Calculated properties

According to HSEsol, SnSeTe (C2) has a calculated band gap of 0.8 eV. According to MS0, the (10-10) surface of TaW4Mo (P-3m1) (11.7 Å film) (remark: doubtful: it includes the strain energy of another functional's geometry) has a surface energy of 3.8 J/m².